Crystal & Case & Method & Remark & Result \\
\hline
SiH$_{3}$SiH$_{2}$* → SiH$_{3}$* + SiH$_{2}$* on hex. MoSi$_{2}$(10$\bar{1}$1) (Si-term.) & - & rev-vdW-DF2 & further bonds break past the saddle & d$_{TS}$(Si–Si) of the breaking bond 2.52 Å; ν$_{imag}$ of the transition state (magnitude, slab frozen) 105 1/cm; net Bader charge on the adsorbate in the activated complex -0.22 e; E$_{ZPE}$(TS) − E$_{ZPE}$(IS) -0.02 eV \\
bare Mo(110) & reaction Hhfac → C5HF6O2* + H* (by C-H scission; Hhfac = hexafluoroacetylacetone (enol)), 1.12 nm² cell & RPBE//r²SCAN+rVV10 & r2SCAN+rVV10 missed its lab check on barriers & activation energy E$_{a}$ referenced to the adsorbed state 0.54 eV; energy of the transition state with respect to the separated reactants -0.52 eV \\